Q: What does GGA-PBE give for Hf4Co7Ge6 (space group No. 229)?
A: The unit-cell parameter a is 7.852 Å.